First-principles data

Within optB88-vdW, ordered W0.25Mo0.75Te2 [Imm2] is found to have a formation energy of -0.13 eV/atom.

Within PBE, Pb3SeTe2 [P-6m2] is found to have a formation energy of -0.40 eV/atom.

Within PBEsol+D3, alpha-cristobalite SiO2 [P41212] is found to have a formation energy of -2.83 eV/atom. Measurements on SiO2 (P41212) find a formation enthalpy of -909.5 kJ/mol (α-cristobalite, 298 K).

BaPd2P2 [P4/mmm] was studied in LAK (remark: doubtful: it includes the strain energy of another functional's geometry), where its formation energy equals -0.80 eV/atom.

AlBSb2 [C2/m] was studied in r²SCAN+rVV10 (remark: doubtful: it includes the strain energy of another functional's geometry), where its formation energy equals 0.34 eV/atom.

LaY2LuO6 [P3m1] was studied in SevenNet-0+D3(BJ) (machine-learned potential), where its formation energy equals -3.60 eV/atom.

B3N2P [Cm] was studied in rev-vdW-DF2, where its formation energy equals -0.69 eV/atom.

Within PET-MAD-S 1.6 (machine-learned potential), Au2ZnSiS4 [I-42m] is found to have a formation energy of -0.41 eV/atom.

AgSn3 [P-6m2] was studied in LDA, where its formation energy equals 0.05 eV/atom.

NaLiSO4 [P63] was studied in PBEsol+D3, where its formation energy equals -1.92 eV/atom.

Mg3CdZn2S6 [P3m1] was studied in MS2 (remark: doubtful: it includes the strain energy of another functional's geometry), where its formation energy equals -1.15 eV/atom.

LaInO3 [R-3c] was studied in PBEsol, where its formation energy equals -2.57 eV/atom.

Within MACE-MPA-0 (machine-learned potential), GeS [P63/mmc] (remark: doubtful: it includes the strain energy of another functional's geometry) is found to have a formation energy of -0.15 eV/atom. Experimentally, GeS (Pnma) has a formation enthalpy of -69 kJ/mol (298 K).

ZrTaSiN [R3m] was studied in MACE-MPA-0 (machine-learned potential), where its formation energy equals -0.77 eV/atom.

Within SevenNet-0 (machine-learned potential), CSiGe2 [R3m] is found to have a formation energy of 0.46 eV/atom.

Within MACE-MPA-0+D3(BJ) (machine-learned potential), GaTe [P63mc] is found to have a formation energy of -0.33 eV/atom. When GaTe (C2/m) is measured, the formation enthalpy is -78.8 kJ/mol (298 K, calorimetry).

Within PBEsol, double perovskite ScBa2TaO6 [Fm-3m] (P4/mmm order with 100% unlike pairs) is found to have a formation energy of -3.33 eV/atom.

KCaSnNbO6 [F-43m] was studied in MACE-MPA-0 (machine-learned potential), where its formation energy equals -2.41 eV/atom.

Al3Ta3N8 [P-6] was studied in PBEsol (remark: doubtful: it includes the strain energy of another functional's geometry), where its formation energy equals -1.10 eV/atom.

Within LDA, GeSc2Se2Te2 [Imm2] is found to have a formation energy of -0.99 eV/atom.

Within r2SCAN, ZrCoBi [F-43m] is found to have a formation energy of -0.44 eV/atom.

YSc2AlN4 [R-3m] was studied in LDA (remark: doubtful: it includes the strain energy of another functional's geometry), where its formation energy equals -2.02 eV/atom.

Within revPBE, Hf5SnN6 [C2/m] (remark: doubtful: it includes the strain energy of another functional's geometry) is found to have a formation energy of -1.00 eV/atom.

Within PBEsol, ordered PtGe0.25Si0.75 [P21/m] is found to have a formation energy of -0.68 eV/atom.